Calculated properties

AlMe2Cl adsorbed on Ir(111), with a quarter layer of O in fcc hollows (2×2), coverage 0.98 per nm², intact; rev-vdW-DF2 (remark: at best metastable, as a reacted form is lower in r2SCAN+rVV10); shortest Al_ads–O_surf bond distance 1.86 angstrom
AlEt3 adsorbed on amorphous SiO2 with 4.1 Si-CH3 per nm², molecular adsorption, coverage 0.69 nm⁻²; r2SCAN+rVV10 (remark: one small patch, and a learned potential made the glass; at best metastable, as a reacted form is lower in r2SCAN+rVV10); shortest Al_ads–O_surf bond distance 2.10 angstrom; largest Δd(Al-C) on adsorption 0.026 angstrom
AlMe2Cl adsorbed on Si(111), with one OH on each top Si atom, molecular adsorption, coverage 0.87 nm⁻²; r2SCAN+rVV10 (remark: an idealized termination); shortest Al_ads–O_surf bond distance 1.89 angstrom; shortest donor-H-to-acceptor distance in O-H···Cl hydrogen bonds from the surface 2.15 angstrom; largest Δd(Al-Cl) on adsorption 0.122 angstrom; largest Δd(Al-C) on adsorption 0.017 angstrom
AlCl3 adsorbed on an amorphous Si2N2O surface terminated with 1.7 NH2, 3.4 OH and 3.4 NH groups per nm², molecular adsorption, coverage 0.85 nm⁻²; r2SCAN+rVV10 (remark: one small patch, and a learned potential made the glass; the surface is metastable, as it has a lower form; a bond of the surface opens); shortest Al_ads–O_surf bond distance 1.76 angstrom; shortest donor-H-to-acceptor distance in N-H···Cl hydrogen bonds from the surface 2.57 angstrom; largest Δd(Al-Cl) on adsorption 0.115 angstrom
Al(OiPr)3 adsorbed on hydroxylated α-Al2O3(0001), with 15.3 bridging OH per nm², coverage 0.73 per nm², intact; r2SCAN+rVV10; shortest Al_ads–O_surf bond distance 1.83 angstrom; closest H···O hydrogen-bonding contact, surface O-H as donor 1.72 angstrom; largest Δd(Al-O) on adsorption 0.056 angstrom
AlEt3 adsorbed on hydroxylated anatase TiO2(001), with 4.7 terminal OH per nm², molecular adsorption, coverage 0.78 nm⁻²; r2SCAN+rVV10 (remark: the real surface's reconstruction is left out); shortest Al_ads–O_surf bond distance 1.94 angstrom; largest Δd(Al-C) on adsorption 0.036 angstrom
AlMe2Cl adsorbed on TiN(111), with a full layer of O in the places of the next N, and H on one O in three, molecular adsorption, coverage 1.08 nm⁻²; rev-vdW-DF2 (remark: an idealized termination); shortest Al_ads–O_surf bond distance 1.89 angstrom
AlCl3 adsorbed on OH-terminated 4H-SiC(0001), with one OH on each top Si atom, molecular adsorption, coverage 1.02 nm⁻²; r2SCAN+rVV10 (remark: an idealized termination); shortest Al_ads–O_surf bond distance 2.04 angstrom; shortest donor-H-to-acceptor distance in O-H···Cl hydrogen bonds from the surface 2.01 angstrom; largest Δd(Al-Cl) on adsorption 0.164 angstrom